Calculations on RuAs$_3$O$_9$ (P$\bar{1}$) with HSE06 yield a sizes of the largest moments within atomic spheres (Ru) of 0.65 μB. Calculations on Cs2RbLuCl6 (Fm-3m) with r2SCAN+rVV10 yield a mean Bader charge (Cs) of 0.91 e, a mean Bader charge (Rb) of 0.84 e, a mean Bader charge (Lu) of 2.13 e and a mean Bader charge (Cl) of -0.80 e. Calculations on Sn$_3$Pd$_4$CaBa$_2$ (P$\bar{4}$m2) with r2SCAN yield a states at Fermi level with spin-orbit coupling of 0.62 per eV per atom. With r2SCAN, we obtain for Ga$_2$Au$_4$Zr (R$\bar{3}$m) a colour CIELAB (L*) of 78, a colour CIELAB (a*) of 2, a colour CIELAB (b*) of 0.00 and a colour CIELAB (C*) of 2.